DFT results

We ran DFT-r2SCAN on chalcopyrite LiAlTe2 and found that its net magnetization is 0.0 Bohr magnetons per atom.

We ran Quantum ESPRESSO (PBE, equivalent core) on the H3CO–Si–Si–F dimer under +1% strain and found that its Si(2p) core-electron binding energy shift at the left atom is 0.74 eV and its Si 2p CLS (right atom) is 0.98 eV.